Calculated properties

formula  system  functional  result
second intermediate in the aqueous cleavage of the Si-N bond of Si(NHSiH3)2(NH2)-NHSiH3 (a cluster model of silicon nitride) by HF with H3O⁺  3 further explicit waters, etchant at 1 mol/L, its parts already together, associative path; at this point: adduct  ωB97M-V/SMD//B3LYP-D4  Wiberg bond order between the central Si and the leaving N 0.53; net atomic charge of the silicon centre from intrinsic atomic orbitals 1.76 e; IAO-derived partial atomic charge on the N being displaced -0.96 e; Wiberg bond index (WBI) for the new Si-F bond 0.45
the first transition state in the aqueous cleavage of the Si-N bond of SiH3-NHSiH3 (a cluster model of hydrogen-rich nitride or polysilazane) by F⁻  3 further explicit waters, etchant at 1 mol/L, associative path; at this point: Si-F forms  ωB97M-V/SMD//B3LYP-D4  Wiberg bond order between the central Si and the leaving N 0.80; net atomic charge of the silicon centre from intrinsic atomic orbitals 0.96 e; IAO-derived partial atomic charge on the N being displaced -1.18 e; Wiberg index of the developing Si···F bond 0.15
intermediate in the aqueous cleavage of the Si-N bond of Si(NH2)2F-N(SiH3)2 (a cluster model of silicon nitride) by OH⁻  3 further explicit waters, etchant at 1 mol/L, associative path; at this point: adduct  ωB97M-V/SMD//B3LYP-D4  Wiberg bond order between the central Si and the leaving N 0.66; net atomic charge of the silicon centre from intrinsic atomic orbitals 1.78 e; IAO-derived partial atomic charge on the N being displaced -1.32 e; Wiberg bond index (WBI) for the new Si-O bond 0.53
transition state of the first step of aqueous silicon–nitrogen bond cleavage by HF₂⁻ in the silicon nitride model compound Si(OH)₃–NHSiH₃  3 further explicit waters, etchant at 1 mol/L, associative path; at this point: Si-F forms and H transfer  ωB97M-V/SMD//B3LYP-D4  Wiberg bond order between the central Si and the leaving N 0.77; net atomic charge of the silicon centre from intrinsic atomic orbitals 1.86 e; IAO-derived partial atomic charge on the N being displaced -1.19 e; Wiberg index of the developing Si···F bond 0.20
the first intermediate in the aqueous cleavage of the Si-N bond of Si(NHSiH3)(OSiH3)(OH)-NHSiH3 (a cluster model of silicon oxynitride) by OH⁻  3 further explicit waters, etchant at 1 mol/L, associative path; at this point: adduct  ωB97M-V/SMD//B3LYP-D4  Wiberg bond order between the central Si and the leaving N 0.68; net atomic charge of the silicon centre from intrinsic atomic orbitals 1.76 e; IAO-derived partial atomic charge on the N being displaced -1.16 e
first transition state in the aqueous cleavage of the Si-N bond of Si(NHSiH3)2(OH)-NHSiH3 (a cluster model of silicon nitride) by NH2OH (by its O)  3 further explicit waters, etchant at 1 mol/L, associative path; at this point: Si-O forms  ωB97M-V/SMD//B3LYP-D4  Wiberg bond order between the central Si and the leaving N 0.72; net atomic charge of the silicon centre from intrinsic atomic orbitals 1.75 e; IAO-derived partial atomic charge on the N being displaced -1.18 e; Wiberg index of the developing Si···O bond 0.17
first intermediate in the aqueous cleavage of the Si-N bond of Si(NH2)(OH)2-NHSiH3 (a cluster model of silicon nitride) by water  3 further explicit waters, in pure water, associative path; at this point: adduct  ωB97M-V/SMD//B3LYP-D4  Wiberg bond order between the central Si and the leaving N 0.74; net atomic charge of the silicon centre from intrinsic atomic orbitals 1.81 e; IAO-derived partial atomic charge on the N being displaced -1.19 e
second intermediate in the aqueous cleavage of the Si-N bond of Si(OH)3-NH2 (a cluster model of silicon nitride) by F⁻  3 further explicit waters, etchant at 1 mol/L, associative path; at this point: adduct  ωB97M-V/SMD//B3LYP-D4  Wiberg bond order between the central Si and the leaving N 0.42; net atomic charge of the silicon centre from intrinsic atomic orbitals 1.89 e; IAO-derived partial atomic charge on the N being displaced -0.78 e; Wiberg bond index (WBI) for the new Si-F bond 0.49
third transition state in the aqueous cleavage of the Si-N bond of Si(NHSiH3)2(OH)-NHSiH3 (a cluster model of silicon nitride) by NH2OH (by its O)  3 further explicit waters, etchant at 1 mol/L, associative path; at this point: Si-N breaks  ωB97M-V/SMD//B3LYP-D4  Wiberg bond order between the central Si and the leaving N 0.16; net atomic charge of the silicon centre from intrinsic atomic orbitals 1.79 e; IAO-derived partial atomic charge on the N being displaced -0.99 e
intermediate in the aqueous cleavage of the Si-N bond of Si(NHSiH3)2(OH)-NHSiH3 (a cluster model of silicon nitride) by NH3  3 further explicit waters, etchant at 1 mol/L, associative path; at this point: adduct  ωB97M-V/SMD//B3LYP-D4  Wiberg bond order between the central Si and the leaving N 0.36; net atomic charge of the silicon centre from intrinsic atomic orbitals 1.71 e; IAO-derived partial atomic charge on the N being displaced -0.93 e
second transition state in the aqueous cleavage of the Si-N bond of Si(NH2)2F-NHSiH3 (a cluster model of silicon nitride) by water (helped by F⁻)  3 further explicit waters, etchant at 1 mol/L, associative path; at this point: 2 H transfers  ωB97M-V/SMD//B3LYP-D4  Wiberg bond order between the central Si and the leaving N 0.74; net atomic charge of the silicon centre from intrinsic atomic orbitals 1.79 e; IAO-derived partial atomic charge on the N being displaced -1.18 e
fourth transition state in the aqueous cleavage of the Si-N bond of Si(OH)3-NHSiH3 (a cluster model of silicon nitride) by HO2⁻ (keeping its O-O bond)  3 further explicit waters, etchant at 1 mol/L, associative path; at this point: Si-N breaks  ωB97M-V/SMD//B3LYP-D4  Wiberg bond order between the central Si and the leaving N 0.20; net atomic charge of the silicon centre from intrinsic atomic orbitals 1.84 e; IAO-derived partial atomic charge on the N being displaced -0.97 e
first transition state in the aqueous cleavage of the Si-N bond of Si(OH)3-NHSiH3 (a cluster model of silicon nitride) by water (helped by acetic acid)  3 further explicit waters, etchant at 1 mol/L, associative path; at this point: Si-O forms  ωB97M-V/SMD//B3LYP-D4  Wiberg bond order between the central Si and the leaving N 0.50; net atomic charge of the silicon centre from intrinsic atomic orbitals 1.87 e; IAO-derived partial atomic charge on the N being displaced -0.96 e; Wiberg index of the developing Si···O bond 0.21
the fourth intermediate in the aqueous cleavage of the Si-N bond of Si(NH2)3-NHBH2 (a cluster model of SiBN) by HF with H3O⁺  3 further explicit waters, etchant at 1 mol/L, its parts already together, associative path; at this point: adduct  ωB97M-V/SMD//B3LYP-D4  Wiberg bond order between the central Si and the leaving N 0.61; net atomic charge of the silicon centre from intrinsic atomic orbitals 1.79 e; IAO-derived partial atomic charge on the N being displaced -0.92 e
second transition state in the aqueous cleavage of the Si-N bond of SiH(NH2)2-NHSiH3 (a cluster model of hydrogen-rich nitride or polysilazane) by water (helped by H3PO4)  3 further explicit waters, etchant at 1 mol/L, associative path; at this point: 2 H transfers  ωB97M-V/SMD//B3LYP-D4  Wiberg bond order between the central Si and the leaving N 0.80; net atomic charge of the silicon centre from intrinsic atomic orbitals 1.51 e; IAO-derived partial atomic charge on the N being displaced -1.17 e
the second intermediate in the aqueous cleavage of the Si-N bond of SiF3-NHSiH3 (a cluster model of silicon nitride) by water  3 further explicit waters, in pure water, associative path; at this point: adduct  ωB97M-V/SMD//B3LYP-D4  Wiberg bond order between the central Si and the leaving N 0.73; net atomic charge of the silicon centre from intrinsic atomic orbitals 1.96 e; IAO-derived partial atomic charge on the N being displaced -1.19 e; Wiberg bond index (WBI) for the new Si-O bond 0.66
the second transition state in the aqueous cleavage of the Si-N bond of SiF3-N(SiH3)2 (a cluster model of silicon nitride) by H2SO4  3 further explicit waters, etchant at 1 mol/L, its parts already together, associative path; at this point: H transfer  ωB97M-V/SMD//B3LYP-D4  Wiberg bond order between the central Si and the leaving N 0.63; net atomic charge of the silicon centre from intrinsic atomic orbitals 1.99 e; IAO-derived partial atomic charge on the N being displaced -1.23 e
the first intermediate in the aqueous cleavage of the Si-N bond of SiF3-N(SiH3)2 (a cluster model of silicon nitride) by acid hydrolysis with H3O⁺  3 further explicit waters, etchant at 1 mol/L, associative path; at this point: adduct  ωB97M-V/SMD//B3LYP-D4  Wiberg bond order between the central Si and the leaving N 0.77; net atomic charge of the silicon centre from intrinsic atomic orbitals 1.99 e; IAO-derived partial atomic charge on the N being displaced -1.34 e; Wiberg bond index (WBI) for the new Si-O bond 0.37
the fourth transition state in the aqueous cleavage of the Si-N bond of Si(NH2)2F-NHSiH3 (a cluster model of silicon nitride) by F⁻  3 further explicit waters, etchant at 1 mol/L, associative path; at this point: H transfer  ωB97M-V/SMD//B3LYP-D4  Wiberg bond order between the central Si and the leaving N 0.48; net atomic charge of the silicon centre from intrinsic atomic orbitals 1.82 e; IAO-derived partial atomic charge on the N being displaced -1.04 e
fourth intermediate in the aqueous cleavage of the Si-N bond of Si(NH2)3-NHSi(OH)3 (a cluster model of silicon nitride) by water  3 further explicit waters, in pure water, associative path; at this point: adduct  ωB97M-V/SMD//B3LYP-D4  Wiberg bond order between the central Si and the leaving N 0.42; net atomic charge of the silicon centre from intrinsic atomic orbitals 1.72 e; IAO-derived partial atomic charge on the N being displaced -0.96 e; Wiberg bond index (WBI) for the new Si-O bond 0.96
intermediate 2 of the aqueous Si(NH₂)₃-N(SiH₃)₂ + H₂PO₄⁻ reaction (silicon nitride cluster model, Si–N cleavage)  3 further explicit waters, etchant at 1 mol/L, associative path; at this point: adduct  ωB97M-V/SMD//B3LYP-D4  Wiberg bond order between the central Si and the leaving N 0.38; net atomic charge of the silicon centre from intrinsic atomic orbitals 1.72 e; IAO-derived partial atomic charge on the N being displaced -1.11 e; Wiberg bond index (WBI) for the new Si-O bond 0.66
first activated complex formed as HCl breaks the Si–N bond of Si(NH₂)₂(OH)–NHSiH₃ (a cluster mimicking silicon nitride) in aqueous medium  3 further explicit waters, etchant at 1 mol/L, its parts already together, associative path; at this point: Si-O forms and 3 H transfers  ωB97M-V/SMD//B3LYP-D4  Wiberg bond order between the central Si and the leaving N 0.77; net atomic charge of the silicon centre from intrinsic atomic orbitals 1.76 e; IAO-derived partial atomic charge on the N being displaced -1.19 e; Wiberg index of the developing Si···O bond 0.47
fourth transition state in the aqueous cleavage of the Si-N bond of Si(NH2)F2-N(SiH3)2 (a cluster model of silicon nitride) by HF2⁻  3 further explicit waters, etchant at 1 mol/L, associative path; at this point: H transfer  ωB97M-V/SMD//B3LYP-D4  Wiberg bond order between the central Si and the leaving N 0.59; net atomic charge of the silicon centre from intrinsic atomic orbitals 1.87 e; IAO-derived partial atomic charge on the N being displaced -1.33 e
the fourth intermediate in the aqueous cleavage of the Si-N bond of Si(OSiH3)2(NH2)-NHSiH3 (a cluster model of silicon oxynitride) by water (helped by H3PO4)  3 further explicit waters, etchant at 1 mol/L, associative path; at this point: adduct  ωB97M-V/SMD//B3LYP-D4  Wiberg bond order between the central Si and the leaving N 0.44; net atomic charge of the silicon centre from intrinsic atomic orbitals 1.77 e; IAO-derived partial atomic charge on the N being displaced -0.91 e
third transition state in the aqueous cleavage of the Si-N bond of Si(NHSiH3)3-NH2 (a cluster model of silicon nitride) by F⁻  3 further explicit waters, etchant at 1 mol/L, associative path; at this point: Si-N breaks  ωB97M-V/SMD//B3LYP-D4  Wiberg bond order between the central Si and the leaving N 0.12; net atomic charge of the silicon centre from intrinsic atomic orbitals 1.80 e; IAO-derived partial atomic charge on the N being displaced -0.84 e
fourth intermediate in the aqueous cleavage of the Si-N bond of Si(NHSiH3)(NH2)2-NHSiH3 (a cluster model of silicon nitride) by HF with H3O⁺  3 further explicit waters, etchant at 1 mol/L, its parts already together, associative path; at this point: adduct  ωB97M-V/SMD//B3LYP-D4  Wiberg bond order between the central Si and the leaving N 0.44; net atomic charge of the silicon centre from intrinsic atomic orbitals 1.77 e; IAO-derived partial atomic charge on the N being displaced -0.93 e
the fourth transition state in the aqueous cleavage of the Si-N bond of Si(NHSiH3)2(NH2)-NH2 (a cluster model of silicon nitride) by water (helped by H3PO4)  3 further explicit waters, etchant at 1 mol/L, associative path; at this point: H transfer  ωB97M-V/SMD//B3LYP-D4  Wiberg bond order between the central Si and the leaving N 0.45; net atomic charge of the silicon centre from intrinsic atomic orbitals 1.69 e; IAO-derived partial atomic charge on the N being displaced -0.75 e
fourth transition state in the aqueous cleavage of the Si-N bond of Si(CH3)(NH2)2-NHSiH3 (a cluster model of SiCN) by HF  3 further explicit waters, etchant at 1 mol/L, associative path; at this point: Si-F forms  ωB97M-V/SMD//B3LYP-D4  Wiberg bond order between the central Si and the leaving N 0.71; net atomic charge of the silicon centre from intrinsic atomic orbitals 1.67 e; IAO-derived partial atomic charge on the N being displaced -1.19 e; Wiberg index of the developing Si···F bond 0.16
first activated complex formed as HCl breaks the Si–N bond of SiF₃–NHSiH₃ (a cluster mimicking silicon nitride) in aqueous medium  3 further explicit waters, etchant at 1 mol/L, its parts already together, associative path; at this point: Si-O forms  ωB97M-V/SMD//B3LYP-D4  Wiberg bond order between the central Si and the leaving N 0.84; net atomic charge of the silicon centre from intrinsic atomic orbitals 2.02 e; IAO-derived partial atomic charge on the N being displaced -1.20 e; Wiberg index of the developing Si···O bond 0.20
intermediate 2 of the aqueous Si(NH₂)₂F-NHSiH₃ + HF₂⁻ reaction (silicon nitride cluster model, Si–N cleavage)  4 further explicit waters, etchant at 1 mol/L, associative path; at this point: adduct  ωB97M-V/SMD//B3LYP-D4  Wiberg bond order between the central Si and the leaving N 0.79; net atomic charge of the silicon centre from intrinsic atomic orbitals 1.85 e; IAO-derived partial atomic charge on the N being displaced -1.18 e
third intermediate in the aqueous cleavage of the Si-N bond of Si(NH2)3-NHSi(CH3)3 (a cluster model of SiCN) by water  3 further explicit waters, in pure water, associative path; at this point: adduct  ωB97M-V/SMD//B3LYP-D4  Wiberg bond order between the central Si and the leaving N 0.40; net atomic charge of the silicon centre from intrinsic atomic orbitals 1.70 e; IAO-derived partial atomic charge on the N being displaced -0.91 e; Wiberg bond index (WBI) for the new Si-O bond 0.88
fifth intermediate in the aqueous cleavage of the Si-N bond of Si(NH2)F2-NH2 (a cluster model of silicon nitride) by H3PO4  3 further explicit waters, etchant at 1 mol/L, associative path; at this point: adduct  ωB97M-V/SMD//B3LYP-D4  Wiberg bond order between the central Si and the leaving N 0.48; net atomic charge of the silicon centre from intrinsic atomic orbitals 1.90 e; IAO-derived partial atomic charge on the N being displaced -0.76 e